Crystal, Space group, System, Method, Remark, E_f [eV]
NiTeS, -, "neutral S vacancy in a sheet, 36-atom cell, from the pure elements", r2SCAN, -, 0.27
trigonal InN₆Sc₂Y₃, P3̄m1, "Sc(Y)× (site 1 of 2), 36-atom host supercell, chemical potentials taken from the elemental phases", PBEsol, -, -0.28
trigonal Nb₂S₅Te₃W₂, P3m1, "Te(S)× (site 5 of 5), 36-atom host supercell, chemical potentials taken from the elemental phases", LDA, doubtful: it includes the strain energy of another functional's geometry, 0.91
tetragonal MoTa₂Zn, P4/mmm, "Ta(Zn)×, 32-atom host supercell, chemical potentials taken from the elemental phases", PET-MAD-S 1.6 (machine-learned potential), -, 0.29
tetragonal HfMn₃Pt₁₂, P4/mmm, "Mn(Pt)× (site 4 of 5), 32-atom host supercell, chemical potentials taken from the elemental phases", r2SCAN, -, -0.10
Ga3PAs2, Pm, "neutral P interstitial, 24-atom cell, from the pure elements", LDA, doubtful: it includes the strain energy of another functional's geometry, 2.83
tetragonal AgHf₃Pd₁₂, P4/mmm, "Ag(Hf)× (site 1 of 2), 32-atom host supercell, chemical potentials taken from the elemental phases", PBEsol, -, 3.77
tetragonal Hf₂NbO₈Sc, I4̄, "Sc(Hf)× (8-fold site), 24-atom host supercell, chemical potentials taken from the elemental phases", LDA, doubtful: it includes the strain energy of another functional's geometry, 2.73
triclinic ClINbSe₂, P1̄, "V(Cl)×, 30-atom host supercell, chemical potentials taken from the elemental phases", SevenNet-l3i5+D3(BJ) (machine-learned potential), -, 2.20
triclinic Mo₃S₃Se₂Te, P1, "V(S)× (site 2 of 3), 36-atom host supercell, chemical potentials taken from the elemental phases", r²SCAN+rVV10, doubtful: it includes the strain energy of another functional's geometry, 3.28
tetragonal Ca₂Cu₄Ge₃Pt, P4̄m2, "Pt(Ge)× (4-fold site), 30-atom host supercell, chemical potentials taken from the elemental phases", HSE06, doubtful: it includes the strain energy of another functional's geometry, -0.42
Sc3PtC, Imma, "neutral C vacancy, 30-atom cell, from the pure elements", r2SCAN, -, 1.31
PtSeTe, P3m1, "neutral Pt vacancy (site 3 of 5), 45-atom cell, from the pure elements", optB88-vdW, doubtful: it includes the strain energy of another functional's geometry, 1.30
tetragonal Bi₄TeY₅, I4/m, "Te(Y)× (next to 4 Bi and 2 Te), 30-atom host supercell, chemical potentials taken from the elemental phases", r2SCAN, doubtful, 4.15
orthorhombic As₄In₇N₂P, Imm2, "P(In)× (site 1 of 7), 28-atom host supercell, chemical potentials taken from the elemental phases", r2SCAN, -, 0.71
In3Ga5As8, P1, "neutral In vacancy (site 3 of 3), 32-atom cell, from the pure elements", r²SCAN+SOC, doubtful: it includes the strain energy of another functional's geometry, 3.57